According to DFT (r2SCAN), Zr8C4O [P-4m2] has a modulus of rigidity of 107 GPa and a Young's modulus of 264 GPa.
At the r2SCAN+rVV10 level, HfZr3O [Pm-3m] shows a modulus of rigidity of 75 GPa and a Young's modulus of 191 GPa.
At the DFT (r2SCAN) level, Nb4FeSi [P4/mcc] shows a modulus of rigidity of 99 GPa and a Young's modulus of 252 GPa.
According to r2SCAN+rVV10, ordered GaTe0.5S0.5 [P-6m2] has a modulus of rigidity of 20 GPa and a Young's modulus of 48 GPa.
At the DFT (r2SCAN) level, Ca4AgIn12 [Im-3m] shows a modulus of rigidity of 20 GPa and a Young's modulus of 52 GPa.
According to DFT (r2SCAN), Cu2In2Se3S [C2] has a modulus of rigidity of 24 GPa and a Young's modulus of 65 GPa.
According to DFT (r2SCAN), β-Ni2As2O7 [C2/m] has a modulus of rigidity of 55 GPa and a Young's modulus of 145 GPa.
According to DFT (r2SCAN), CaSc2Cu4Si4 [Immm] has a modulus of rigidity of 80 GPa and a Young's modulus of 194 GPa.
According to r2SCAN+rVV10, stannite Cu2BeSnS4 has a modulus of rigidity of 37 GPa and a Young's modulus of 97 GPa.
At the r2SCAN+rVV10 level, calcium pyrotantalate [Fd-3m] shows a modulus of rigidity of 109 GPa and a Young's modulus of 268 GPa.
At the r2SCAN+rVV10 level, C5H3O5N3 [Pna2_1] shows a modulus of rigidity of 7 GPa and a Young's modulus of 19 GPa.
At the DFT (r2SCAN) level, Ta2V3Si [P6_3/mmc] shows a modulus of rigidity of 76 GPa and a Young's modulus of 203 GPa.